α-cristobalite SiO2(101) with 4.9 single silanols per nm², reaction Zn-O-H* + ZnEt2 → Zn-O-ZnEt* + C2H6 (next cycle's ligand exchange; following O-H* + ZnMe2 → O-ZnMe* + CH4 and then O-ZnMe* + H2O → O-Zn(OH)* + CH4; the grafted Zn is bonded to one O and one OH of the surface), 1.63 nm² cell by HSE06-D3(BJ)//r²SCAN+rVV10 (remark: not checked against measurements; the reference surface relaxed to a lower form) => energy of adsorption of the unreacted species (exothermic taken as negative) -0.70 eV, overall reaction energy ΔE (isolated reactants → isolated products) -1.07 eV, reaction energy from isolated reactants to adsorbed products (before desorption) -1.09 eV, energy required to desorb the gaseous product 0.02 eV